Calculated properties

compound; system; theory; result
gaseous Co(allyl)(CO)3; name: (allyl)tricarbonylcobalt; ωB97M-V//ωB97X-D3(BJ); ΔE for cation relaxation from the neutral equilibrium structure -0.70 eV
gaseous Sc(vinyl)Cl2; name: dichloro(vinyl)scandium; ωB97M-V//ωB97X-D3(BJ); "change in cation energy upon geometry optimization from the neutral structure (cation rearranges) -1.19 eV; energy change of the anion on optimisation from the neutral geometry to a rearranged minimum -0.41 eV"